Computed values

Crystal, Symmetry, System, Theory, Computed E_gap [eV]
γ-germanium nitride, Fd-3m, at 5 GPa, HSE06, 3.5